DFT results

clean Cu(111) surface, H2 adsorbed on a full inhibitor layer of pivalic acid (bound by tBuCOOH → C5H9O2* + ½ H2; 3.4 per nm²), 1.48 nm² cell by r²SCAN+rVV10 → Δμz of the cell on adsorption, with z along the outward normal and positive meaning positive end outward 0.06 e Å, change in work function upon adsorption -0.07 eV, ZPVE contribution to the adsorption energy 0.10 eV, harmonic entropy change of adsorption, ΔS_ads(250 °C, 1 bar) -103 J/(mol K)
amorphous Si2N2O (1.7 NH2/nm², 3.4 OH/nm², 3.4 NH/nm²), MoOCl4 adsorbed, 1.18 nm² cell by r²SCAN+rVV10 (remark: one patch of a glass that a learned potential made; the slab has a lower form) → Δμz of the cell on adsorption, with z along the outward normal and positive meaning positive end outward -0.44 e Å, ZPVE contribution to the adsorption energy 0.02 eV, harmonic entropy change of adsorption, ΔS_ads(250 °C, 1 bar) -176 J/(mol K)
bare TiN(100), methanesulfonic acid adsorbed, 1.16 nm² cell by r²SCAN+rVV10 → Δμz of the cell on adsorption, with z along the outward normal and positive meaning positive end outward 0.20 e Å, change in work function upon adsorption -0.32 eV, ZPVE contribution to the adsorption energy 0.01 eV, harmonic entropy change of adsorption, ΔS_ads(250 °C, 1 bar) -171 J/(mol K)
amorphous SiO2 with 4.1 OH per nm², butylamine adsorbed, 1.45 nm² cell by r²SCAN+rVV10 (remark: one patch of a glass that a learned potential made; the slab has a lower form) → Δμz of the cell on adsorption, with z along the outward normal and positive meaning positive end outward 0.06 e Å, ZPVE contribution to the adsorption energy 0.03 eV, harmonic entropy change of adsorption, ΔS_ads(250 °C, 1 bar) -193 J/(mol K)
clean Co(0001) surface, WCl5 adsorbed, 0.84 nm² cell by r²SCAN+rVV10 (remark: its electronic state is in doubt) → Δμz of the cell on adsorption, with z along the outward normal and positive meaning positive end outward -0.16 e Å, change in work function upon adsorption 0.33 eV, ZPVE contribution to the adsorption energy 0.01 eV, harmonic entropy change of adsorption, ΔS_ads(250 °C, 1 bar) -194 J/(mol K)
Si0.5Ge0.5(100)-p(2×2) (bare surface, buckled dimers), SiH4 adsorbed, 1.22 nm² cell by r²SCAN+rVV10 (remark: one random arrangement of the alloy) → Δμz of the cell on adsorption, with z along the outward normal and positive meaning positive end outward 0.24 e Å, ZPVE contribution to the adsorption energy 0.03 eV, harmonic entropy change of adsorption, ΔS_ads(250 °C, 1 bar) -122 J/(mol K)
bare W(110), TiCl4 adsorbed, 1.13 nm² cell by r²SCAN+rVV10 → Δμz of the cell on adsorption, with z along the outward normal and positive meaning positive end outward 0.21 e Å, change in work function upon adsorption -0.33 eV, ZPVE contribution to the adsorption energy 0.01 eV, harmonic entropy change of adsorption, ΔS_ads(250 °C, 1 bar) -179 J/(mol K)
amorphous Si3N4 with surface densities of 4.3 NH2 and 4.3 NH per nm², bis(cyclopentadienyl)dimethylhafnium adsorbed, 1.16 nm² cell by r²SCAN+rVV10 (remark: one patch of a glass that a learned potential made; the slab has a lower form) → Δμz of the cell on adsorption, with z along the outward normal and positive meaning positive end outward -0.18 e Å, ZPVE contribution to the adsorption energy 0.02 eV, harmonic entropy change of adsorption, ΔS_ads(250 °C, 1 bar) -188 J/(mol K)
amorphous Al2O3 with 7.2 OH per nm², imidazole adsorbed, 1.11 nm² cell by r²SCAN+rVV10 (remark: one patch of a glass that a learned potential made; the slab has a lower form) → Δμz of the cell on adsorption, with z along the outward normal and positive meaning positive end outward 0.79 e Å, ZPVE contribution to the adsorption energy 0.07 eV, harmonic entropy change of adsorption, ΔS_ads(250 °C, 1 bar) -173 J/(mol K)
a-Ta2O5 (4.7 OH/nm²), tetraisopropoxohafnium adsorbed, 1.27 nm² cell by r²SCAN+rVV10 (remark: one patch of a glass that a learned potential made; the adsorbed molecule has a nearly broken bond; the slab has a lower form) → Δμz of the cell on adsorption, with z along the outward normal and positive meaning positive end outward 0.31 e Å, ZPVE contribution to the adsorption energy 0.18 eV, harmonic entropy change of adsorption, ΔS_ads(250 °C, 1 bar) -329 J/(mol K)
a-WO3 surface (4.1 OH nm⁻²) representing the native oxide of tungsten, acetic acid adsorbed, 1.46 nm² cell by r²SCAN+rVV10 (remark: one patch of a glass that a learned potential made) → Δμz of the cell on adsorption, with z along the outward normal and positive meaning positive end outward 0.27 e Å, ZPVE contribution to the adsorption energy 0.05 eV, harmonic entropy change of adsorption, ΔS_ads(250 °C, 1 bar) -181 J/(mol K)
clean Mo(110) surface, H2 adsorbed on a full inhibitor layer of diethyl sulfide (bound by Et2S → C2H5S* + C2H5*; 2.6 per nm²), 1.54 nm² cell by r²SCAN+rVV10 (remark: the reference surface relaxed to a lower form) → Δμz of the cell on adsorption, with z along the outward normal and positive meaning positive end outward 0.00 e Å, change in work function upon adsorption 0.01 eV, ZPVE contribution to the adsorption energy 0.03 eV, harmonic entropy change of adsorption, ΔS_ads(250 °C, 1 bar) -53 J/(mol K)
clean Ru(0001) surface, tetrakis(dimethylamido)zirconium adsorbed, 1.01 nm² cell by r²SCAN+rVV10 (remark: crowded by its periodic images) → Δμz of the cell on adsorption, with z along the outward normal and positive meaning positive end outward 1.05 e Å, change in work function upon adsorption -1.92 eV, ZPVE contribution to the adsorption energy 0.03 eV, harmonic entropy change of adsorption, ΔS_ads(250 °C, 1 bar) -304 J/(mol K)
germanium (100) surface, 2×1 dimer reconstruction, with one hydrogen atom on each dimer atom, GeCl4 adsorbed, 1.28 nm² cell by r²SCAN+rVV10 → Δμz of the cell on adsorption, with z along the outward normal and positive meaning positive end outward 0.01 e Å, ZPVE contribution to the adsorption energy 0.01 eV, harmonic entropy change of adsorption, ΔS_ads(250 °C, 1 bar) -149 J/(mol K)
a-HfO2 (6.7 OH/nm²), (3-aminopropyl)triethoxysilane adsorbed, 1.19 nm² cell by r²SCAN+rVV10 (remark: one patch of a glass that a learned potential made) → Δμz of the cell on adsorption, with z along the outward normal and positive meaning positive end outward 0.74 e Å, ZPVE contribution to the adsorption energy 0.13 eV, harmonic entropy change of adsorption, ΔS_ads(250 °C, 1 bar) -252 J/(mol K)
AlN(0001) with three NH2 and one NH3 per four surface Al atoms, HfI4 adsorbed, 1.00 nm² cell by r²SCAN+rVV10 (remark: the polar slab has an unscreened field) → Δμz of the cell on adsorption, with z along the outward normal and positive meaning positive end outward -1.59 e Å, ZPVE contribution to the adsorption energy 0.08 eV, harmonic entropy change of adsorption, ΔS_ads(250 °C, 1 bar) -224 J/(mol K)
bare NiSi(010), in the setting Pnma, whose b is the shortest axis, MoOCl4 adsorbed, 1.13 nm² cell by r²SCAN+rVV10 (remark: the slab has a lower form) → Δμz of the cell on adsorption, with z along the outward normal and positive meaning positive end outward -0.30 e Å, change in work function upon adsorption 0.48 eV, ZPVE contribution to the adsorption energy 0.03 eV, harmonic entropy change of adsorption, ΔS_ads(250 °C, 1 bar) -189 J/(mol K)
Cu2O(100) with 5.6 bridging OH per nm² (a model of copper's native oxide), tetrakis(tert-butoxo)hafnium adsorbed, 1.43 nm² cell by r²SCAN+rVV10 (remark: crowded by its periodic images; includes a rearrangement of the surface) → Δμz of the cell on adsorption, with z along the outward normal and positive meaning positive end outward 0.18 e Å, ZPVE contribution to the adsorption energy 0.08 eV, harmonic entropy change of adsorption, ΔS_ads(250 °C, 1 bar) -293 J/(mol K)
bare cubic TaN(100), distorted, bis(2,4-dimethylpentadienyl)ruthenium adsorbed, 1.54 nm² cell by r²SCAN+rVV10 (remark: includes a rearrangement of the surface; its electronic state is in doubt; the adsorbed molecule has a nearly broken bond; the ideal slab's distortion is peculiar to this cell) → Δμz of the cell on adsorption, with z along the outward normal and positive meaning positive end outward -0.04 e Å, change in work function upon adsorption -0.05 eV, ZPVE contribution to the adsorption energy -0.13 eV, harmonic entropy change of adsorption, ΔS_ads(250 °C, 1 bar) -234 J/(mol K)
hydroxylated monoclinic ZrO2(-111) facet bearing 4.5 bridging OH groups per square nanometer, HfCl4 adsorbed, 1.33 nm² cell by r²SCAN+rVV10 (remark: includes a rearrangement of the surface) → Δμz of the cell on adsorption, with z along the outward normal and positive meaning positive end outward -0.83 e Å, ZPVE contribution to the adsorption energy 0.01 eV, harmonic entropy change of adsorption, ΔS_ads(250 °C, 1 bar) -181 J/(mol K)